Simulation summary

| Compound | Symmetry | Case | Method | Remark | Energy of substitution [eV] |
|---|---|---|---|---|---|
| tin telluride (Sn5Te6) | C2/m | indium at the tin position (InSn) (site 1 of 3), substitution level 1/15 | r²SCAN+rVV10 | - | -0.35 |
| RuCu3Al8 intermetallic | Pm-3m | palladium at the copper position (PdCu), substitution level 1/6 | optB88-vdW | - | -1.20 |
| Ni5GeS2 | I4/mmm | oxygen at the sulfur position (OS), substitution level 1/8 | r²SCAN+rVV10 | doubtful: the cells may be in different spin or electronic states, so their differences needn't come from the stated change | 0.38 |
| PtPdAuBi intermetallic | F-43m | magnesium at the bismuth position (MgBi), substitution level 1/8 | PET-OMAD-S (machine-learned potential) | - | -1.21 |
| Al3PAs2 | P63mc | selenium at the arsenic position (SeAs) (site 1 of 2), substitution level 1/16 | HSE06 | doubtful: it includes the strain energy of another functional's geometry | 0.82 |
| MgAgCuIn | F-43m | Zn substituting for In, 1 in 8 | LDA | doubtful: it includes the strain energy of another functional's geometry | -0.17 |
| chromium carbide (Cr23C6) | Fm-3m | vanadium at the chromium position (12-fold site), substitution level 1/23 | MACE-MPA-0 (machine-learned potential) | - | -0.23 |
| CoSn2 intermetallic | I4/mcm | niobium at the tin position (NbSn), substitution level 1/16 | MACE-MPA-0 (machine-learned potential) | - | 0.39 |
| Sc2SbO2 | I4/mmm | molybdenum at the antimony position (MoSb), substitution level 1/5 | HSE06 | - | 2.45 |
| AgAlTe2 | I-42d | Ta substituting for Al, 1 in 8 | HSE06 | - | 2.45 |
| titanium platinum nickel germanide (Ti4Pt3NiGe4) | R3m | cobalt at the nickel position (CoNi), substitution level 1/4 | MACE-MPA-0 (machine-learned potential) | - | -0.15 |
| Al6C3N2 | R-3m | niobium at the aluminum position (NbAl) (next to 1 N), substitution level 1/24 | mBEEF | doubtful: it includes the strain energy of another functional's geometry | 2.17 |
| Mo2Se3Te | P3m1 | Zr substituting for Mo (next to 3 Se and 3 Te), 1 in 8 | LDA | doubtful: it includes the strain energy of another functional's geometry | -0.82 |
| YSc2In3N6 | Pmmm | P substituting for N (next to 2 In and 4 Sc), 1 in 12 | HSE06 | doubtful: it includes the strain energy of another functional's geometry | 2.18 |
| Sn2Ge4SeTe5 | P3m1 | antimony at the tin position (SbSn) (3-fold site), substitution level 1/6 | PBEsol | - | 0.92 |
| Cu2HgSiS2Se2 | Fmm2 | iron at the silicon position (FeSi), substitution level 1/4 | r²SCAN+rVV10 | - | 0.85 |
| Hg3ZnS2Se2 | Pmm2 | arsenic at the selenium position (AsSe), substitution level 1/8 | r²SCAN+D3(BJ) | - | 1.49 |
| Pt3Al | Pm-3m | Rh substituting for Al, 1 in 8 | HSE06 | - | 4.11 |
| 15R-SiC | R3m | Te substituting for Si (site 4 of 5), 1 in 35 | HSE06 | - | 7.59 |
| barium lanthanum gold telluride (BaLaAuTe3) | Cmcm | magnesium at the gold position (MgAu), substitution level 1/6 | PBEsol | - | -0.42 |
| In5Al3As8 | Cm | Zn substituting for Al (site 2 of 3), 1 in 6 | r2SCAN | - | 1.20 |
| silver gold indium antimonide (AgAu2InSb2) | P-4m2 | lithium at the silver position (LiAg), substitution level 1/4 | GAM | doubtful: it includes the strain energy of another functional's geometry | -1.03 |
| scandium carbide (Sc4C3) | I-43d | silver at the scandium position (AgSc), substitution level 1/16 | r²SCAN+rVV10 | doubtful: it includes the strain energy of another functional's geometry | 4.19 |
| Ba3CaGe2O8 | P-3m1 | Se substituting for O (2-fold site), 1 in 16 | r²SCAN+rVV10 | doubtful: it includes the strain energy of another functional's geometry | 3.06 |